DFT results

[optB88-vdW//rev-vdW-DF2] O2 adsorbed on Ru(0001) precovered with 5.9 C2H5 per nm², 1.02 nm² cell (remark: the same calculation in rev-vdW-DF2 missed its lab check on clean surfaces; an adsorbed state may be short-lived): binding energy to the surface (negative if bound) = -2.01 eV